First-principles data

DFT-r2SCAN predicts that ordered Cd0.6Zn0.4S in I-4m2 has a strong optical absorption onset E_onset at 10 μm⁻¹ of 3.349 eV, an optical reflectivity at a wavelength of 589 nm of 20.69 %, a 589 nm refractive index of 2.657, an extinction coefficient k at 589 nm of 0.164, a 193 nm refractive index of 2.526 and an extinction coefficient k at 193 nm of 1.845.

DFT-HSE06 gives Zr2S in P6_3/mmc a mean atomic volume of 20.1 A^3/atom.

DFT-PBEsol predicts that zinc-blende AlAs in F-43m has an electron effective mass of 0.31 m_e. In experiments on it, the electron mass is 0.35 m_e (density-of-states, approximate).

PET-MAD-S 1.6 (machine-learned potential) gives Hf6PtSn in P3 an energy relative to the P-3 ordering of 2.144 meV atom⁻¹.

DFT-r2SCAN gives Co2TaSi2 in I4/mmm a calculated density of 9.461 g cm⁻³, a mean nearest-neighbor separation of 2.317 Å, a unit-cell edge length a of 3.591 Å, a unit-cell edge length c of 9.665 Å and an average distance from the Ta site to its 16 nearest neighbors of 2.898 Å.

DFT (LDA) predicts that InAu2Sb in P2_1/m (remark: doubtful: it includes the strain energy of another functional's geometry) has a formation enthalpy of -0.12 eV/atom.

MACE-MPA-0 (machine-learned potential) predicts that Sn3Si3C4Ge2 in Cm (-0.8% isotropic strain within the (001) plane) has a mean atomic volume of 16.6 A^3/atom.

Stillinger-Weber (force field) predicts that Cd2Hg2STe3 in R3m (remark: without LO-TO splitting) has an ω_max(Γ) of 314 cm-1.